Calculated properties

- CuSn in P21/m, #11: r2SCAN D_calc 8.294 g/cc, average nearest-neighbor distance 2.573 Å, unit-cell parameter a 3.846 Å, unit-cell edge length b 4.099 Å, c lattice constant 5.010 Å, lattice angle β of the conventional cell 112.5 degrees
- La2AlPb in Amm2: r2SCAN D_calc 6.686 g/cc, average nearest-neighbor distance 3.117 Å, unit-cell parameter a 4.419 Å, unit-cell edge length b 4.808 Å, c lattice constant 11.97 Å, mean distance between the lead site and the 2 closest atoms 2.889 Å
- VMoSi2 in Pmm2: PBEsol D_calc 6.176 g/cc, average nearest-neighbor distance 2.509 Å, unit-cell parameter a 3.011 Å, unit-cell edge length b 3.773 Å, c lattice constant 4.807 Å, mean distance between the vanadium site and the 12 closest atoms 2.698 Å
- HfPd2P2 in P-3m1: r2SCAN D_calc 9.205 g/cc, average nearest-neighbor distance 2.435 Å, unit-cell parameter a 3.900 Å, c lattice constant 6.207 Å, mean distance between the hafnium site and the 6 closest atoms 2.689 Å